DFT results

amorphous SiO₂ with one added Bi atom (charge 0, mean over cells) was studied in r²SCAN (remark: a learned potential made the glass; charge or spin leaves the guest in some cells), where its Bader charge of Bi at the transition state of migration equals 0.23 e, its total magnetic moment at the transition state of migration equals 3 Bohr magnetons, its shortest interatomic distance to Bi at the migration transition state equals 2.84 Å and its host strain energy at the saddle point of the hop equals 1.12 eV.
Within optB88-vdW//PBE0-D3(BJ), the gas-phase reaction SiI3OCH(CH2N(CH3)2)(CH3) → SiI2OCH(CH2N(CH3)2)(CH3) + I is found to have a reaction enthalpy Δ_rH at T = 298 K of 232.1 kJ/mol.